## NaRh2Sn2 (P4/mbm), (201) surface
RPBE results
RPBE adsorption energy of O: 0.50 eV
CO adsorption energy using the revised PBE functional of Hammer, Hansen and Nørskov: -1.76 eV
O adsorption energy minus CO adsorption energy (RPBE): 2.26 eV

## tetragonal W₅Ge₃(1 1 0) (I4/mcm)
RPBE results
RPBE adsorption energy of O: -1.01 eV
RPBE adsorption energy of C: 1.11 eV
ΔE_C* − ΔE_O* (RPBE): 2.12 eV

## CuAu2Zn (Fm-3m), (110) surface
RPBE results
RPBE adsorption energy of O: 1.33 eV
OOH adsorption energy using the revised PBE functional of Hammer, Hansen and Nørskov: 3.84 eV
O adsorption energy minus OOH adsorption energy (RPBE): -2.51 eV

## Bi5NiPd10Te7 (P3m1), (0001) surface
RPBE results
RPBE adsorption energy of O: 1.60 eV
OH adsorption energy using the revised PBE functional of Hammer, Hansen and Nørskov: 0.99 eV
O adsorption energy minus OH adsorption energy (RPBE): 0.61 eV

## orthorhombic AlPt₄Ge₃(2 1 0) (Pmn2₁), slab: large
RPBE results
RPBE adsorption energy of O: 0.22 eV
CO adsorption energy using the revised PBE functional of Hammer, Hansen and Nørskov: -0.53 eV
O adsorption energy minus CO adsorption energy (RPBE): 0.75 eV

## tetragonal Al₄Zn₁₃Pt₁₅ (P4mm), slab: large
RPBE results
remark: −0.83 eV and +0.44 eV on other faces
RPBE adsorption energy of O: -1.01 eV

## orthorhombic CoScSi(1 0 1) (Pnma)
RPBE results
RPBE adsorption energy of O: -1.84 eV
NH adsorption energy using the revised PBE functional of Hammer, Hansen and Nørskov: -0.83 eV
O adsorption energy minus NH adsorption energy (RPBE): -1.02 eV

## tetragonal ZnNi₂Co₂(0 0 1) (I4/mmm)
RPBE results
RPBE adsorption energy of O: 0.89 eV